DFT results

KAlW2O8 (P-3m1) | DFT-r2SCAN | optical dielectric constant calculated with r2SCAN: 2.83
Cs2WO(O2)F4 (Cmc2_1, No. 36) | DFT-r2SCAN | optical dielectric constant calculated with r2SCAN: 2.37